| Compound | Symmetry | Functional | Hole eff. mass (directional harmonic avg.) [m_0] | GH [GPa] | Modulus of elasticity (Hill average) [GPa] | C11 [GPa] | C12 [GPa] |
|---|---|---|---|---|---|---|---|
| SrCu2S2 | #139 | PBEsol | 1.254 | 30.48 | 81.24 | 155.8 | 32.63 |